Simulation summary

Within DFT (PBEsol), In3GaAl2N6 (#156) (ε_[1-100] = +0.75%, uniaxial) is found to have a volume per atom of 13.1 Å^3/atom.
Within DFT (PBEsol), GeSi5N8 (#166) (under biaxial strain of +0.75% in the (0001) plane) is found to have a strain-induced change in total energy of 2.158 meV atom⁻¹ and an average in-plane stress (tensile positive) of 5.568 GPa.
Within PET-OMAD-S+D3(BJ) (machine-learned potential), NaLiNb2O6 (R3) (at 6 GPa) is found to have a volume per atom of 10.6 Å^3/atom.
LaOI (#129) was studied in DFT (PBEsol), where its crystallographic density D_x equals 6.019 g/cm³, its average nearest-neighbour interatomic distance equals 2.731 angstrom, its a equals 4.113 angstrom, its lattice constant c equals 9.192 angstrom and its mean bond length between the I site and its 13 nearest neighbours equals 3.779 angstrom. Experimentally, it has a = 4.14, c = 9.13 Å (PbFCl type).
MgGdIr4 (#216) was studied in DFT (PBEsol), where its volume per atom equals 17.0 Å^3/atom.
Within DFT-LDA, monoclinic ZrO2 (P21/c) (-2% uniaxial strain along [001]) (remark: doubtful) is found to have a hole effective mass m_h* harmonically averaged over directions of 1.998 m0.
Within DFT (PBEsol), InAl2P3 (#119) (using the InAl2As3 cell parameters) is found to have a bulk modulus B_0 of 47 GPa.
MoTaS4 (#187) (using the MoReS4 cell parameters) was studied in r2SCAN meta-GGA, where its density of states N(E) averaged over approximately E_F ± 0.2 eV equals 0.370 states/eV per atom.